Simulation summary

Calculations on Co_Ni at the Σ7 (321)[-111] STGB in CsCl-type NiAl (solute coverage of 3.26 nm⁻²) with PBEsol + Landauer transport (remark: the same calculation in r2SCAN missed its lab check on pure metals' clean boundaries; what a magnetic solute adds depends strongly on the functional; the functionals differ on the solute's moment; may not be converged; its magnetic state is unsure) yield a specific resistance of one spin channel alone (spin up) of 1.83 fΩ m² and a specific resistance of one spin channel alone (spin down) of 1.83 fΩ m². With ωB97X-D3(BJ), we obtain for the gas-phase protonolysis TS for SiH2I2 + PH3 → PH2SiH2I + HI (singlet PES) a Si-I distance (breaking bond) of 3.36 Å, a Si-I Mayer bond order (breaking bond) of 0.20, a H-P distance (breaking bond) of 1.56 Å, a H-P Mayer bond order (breaking bond) of 0.60, a Si-P distance (forming bond) of 2.25 Å and a Si-P Mayer bond order (forming bond) of 0.92. Calculations on a Si atom (in H2ISi; bonded to 2 H and I, and to N of the surface) of reacted SiH2I2 (split into H2ISi (on Al and N) and I (on Al)) on clean AlN(10-10) (adsorption density 1.08 nm⁻²) with HSE06 ΔSCF on r²SCAN+rVV10 geometries (remark: its lab check passed, but had no case like this; other products may be lower) yield a core-level Si 2p3/2 binding energy (from the vacuum level of the adsorbate-free surface, calibrated to one measured line) of 106.44 eV. Calculations on a freestanding ZnO thin film with (10-10) orientation and 6 cation layers derived from the wurtzite structure (P63mc) (2×1 cell, bare faces, 2 nitrogen in place of oxygen and 1 oxygen vacancy per 34 Å² cell, dopants in the second cation layer) with r²SCAN+rVV10 (remark: not checked against measurements) yield a mean number of cations bound to N of 4, a mean bond length of N of 1.920 Å, a mean Bader charge of N of -1.44 e, a shortest distance from N to N of 3.33 Å, a shortest distance from N to O vacancy of 3.09 Å and a mean change in the bond vectors far from the dopants of 0.01 Å. Calculations on interstitial O near the a-Al2O3/a-SiO2 interface (5.6 Å deep in a-SiO2 from interface 1, 1 O + 1 Si bonded in charge state +1, 2 Si bonded in charge state -2) with HSE06 (remark: one site in one model; not converged with the cell's size; this method missed its lab check) yield a transition level above valence band of amorphous Al2O3 (+1/0) of 0.17 eV, a transition level below conduction band of amorphous Al2O3 (+1/0) of 5.27 eV, a transition level above valence band of amorphous SiO2 (+1/0) of 0.69 eV, a transition level below conduction band of amorphous SiO2 (+1/0) of 6.79 eV, a transition level above valence band of amorphous Al2O3 (0/-2) of 3.40 eV and a transition level below conduction band of amorphous Al2O3 (0/-2) of 2.04 eV. With rev-vdW-DF2//r²SCAN+rVV10, we obtain for the B2H6 + bare rutile SnO2(110) system (coverage 0.78 per nm², reacted: split into B2H5 (on O) and H (on O), 2 B-H bonds opened) (remark: not checked against measurements; electrons probably enter the slab's conduction band, so it's sensitive to the cell and method; depends on the slab's thickness; other products may be lower) a reactive adsorption energy from the gas (negative if exothermic) of -4.04 eV. With HSE06, we obtain for Ga on Zr's site next to Ga on Zr's site in monoclinic ZrO2 (P21/c) (in its lowest form at each charge) (remark: not checked against measurements) a change in formation energy at a hydrostatic volume change of -1.5% (charge 0) of -26 meV, a change in formation energy at a hydrostatic volume change of +1.5% (charge 0) of 22 meV, a change in formation energy at -2% biaxial strain in the (001) plane (charge 0) of -433 meV, a change in formation energy at +2% biaxial strain in the (001) plane (charge 0) of 216 meV, a change in formation energy at -1% strain under uniaxial stress along [100] (charge 0) of -46 meV and a change in formation energy at +1% strain under uniaxial stress along [100] (charge 0) of 39 meV. Calculations on an O atom (bonded to 1 In, 1 Ga and 1 Zn; 2.87 Å from the defect) at an O vacancy holding one H (charge +1; as H on metal; the missing O was bonded to 3 In; nearest metals In at 2.0 Å, In at 2.1 Å, In at 2.3 Å, Zn at 2.8 Å and Ga at 3.3 Å) in amorphous oxide with a metal composition of In:Ga:Zn = 3:1:1 with LAK on r²SCAN geometries (remark: such values missed their lab check; a learned potential made the glass; includes a lasting rearrangement of the glass; the sign means little, as η is near 1) yield a quadrupole coupling C_Q of ¹⁷O of -4.59 MHz. Calculations on interstitial W in a-C:H (36 at.% H) (lowest-energy site per supercell, averaged over supercells) with PBEsol on r²SCAN geometries (remark: not checked against measurements; the glass is a bond-switching model; an electronic state is unsure; inside a band) yield a transition level above valence band (+2/+1) of -1.17 eV. With transition-state theory with Eckart tunneling on CCSD(T)//ωB97X-D3(BJ), we obtain for the formation of Sn(CH2)(CH3)3 and HCl from Sn(CH3)4 and a free Cl atom via gas-phase abstraction (remark: this method's rates of abstraction were about tenfold off measurements; its basis overbinds saddles with such heavy atoms, so the barrier is probably too low) a log10 of the rate constant in cm³ molecule⁻¹ s⁻¹ (100 °C, high-pressure limit) of -10.4, a log10 of the rate constant in cm³ molecule⁻¹ s⁻¹ (200 °C, high-pressure limit) of -10.5, a log10 of the rate constant in cm³ molecule⁻¹ s⁻¹ (300 °C, high-pressure limit) of -10.6 and a log10 of the rate constant in cm³ molecule⁻¹ s⁻¹ (400 °C, high-pressure limit) of -10.6. With optB88-vdW//rev-vdW-DF2, we obtain for the dissociation of adsorbed Si2H6 into 2 adsorbed SiH3 on Mo(321) with 3.6 preadsorbed N(CH3)2 per nm² (simulation cell of 1.11 nm² in the surface plane) (remark: the same calculation in rev-vdW-DF2 missed its lab check on clean surfaces' barriers; an adsorbed state may be short-lived; the layer rearranges into a higher form than its reference, and a lower one may exist; getting through the layer probably has a higher barrier; only an estimate, as no saddle converged) a reverse activation barrier from the separately adsorbed products of 2.92 eV. Calculations on the reaction SiH4 → SiH3* + H* (dissociative adsorption) on clean (111) surface of Pt (1.07 nm² slab cell) with rev-vdW-DF2//r²SCAN+rVV10 (remark: not checked against measurements; its electronic state is in doubt; other bonds change too) yield a reaction energy (from the separated reactants to the product) of -2.53 eV. With r²SCAN+rVV10, we obtain for a bilayer of GaSe-type Ga2SSe (Se-Ga-Ga-S from the bottom) on SnS2 in AbC BccB stacking (sites lettered from the bottom, anions in capitals, strained to a common lattice) (remark: not checked against measurements) an energy relative to AbC AbbA stacking of -1.78 meV per unit cell, an interlayer spacing between the facing atomic planes of 3.203 Å, an electrostatic potential step (vacuum above minus below) of -155.4 mV, an interlayer shear mode of rigid layers of 16.0 cm-1, an interlayer breathing mode of rigid layers of 29.9 cm-1 and an electron transfer from the lower layer to the upper of -2.10 ×10¹² cm⁻². Calculations on an O atom (bonded to 3 Ga; 3.94 Å from the defect) at an O vacancy (charge +2; the missing O was bonded to 3 Ga; nearest metals Ga at 2.0 Å, Ga at 2.1 Å, Ga at 2.2 Å, In at 3.2 Å and Ga at 3.7 Å) in amorphous In-Ga-O with In:Ga = 1:2 with r2SCAN (remark: such values missed their lab check; a learned potential made the glass; includes a lasting rearrangement of the glass) yield a quadrupole coupling C_Q of ¹⁷O of 5.14 MHz and a field-gradient asymmetry η of 0.38. Calculations on the gas-phase abstraction Ru(MeCp)2 + CH3 → Ru(cyclo[C(CH2)CHCHCHCH])(MeCp) + CH4 with ωB97X-D3(BJ) yield a C-H distance (reacting bond in the first reactant) of 1.10 Å, a C-H Mayer bond order (reacting bond in the first reactant) of 0.96, a Hirshfeld charge on the Ru in the first reactant of 0.30 e and a Hirshfeld charge on the C at the reaction site in the first reactant of -0.11 e. With r²SCAN+rVV10, we obtain for antipolar orthorhombic Pbca Hf0.5Zr0.5O2 (-3% biaxial strain relative to the polar phase's (101) plane, lowest-energy orientation for this phase, one Hf16Zr16O64 SQS cell) a volume per cation site of 32.24 Å³ and a mean in-plane stress (positive if tensile) of -11.9 GPa.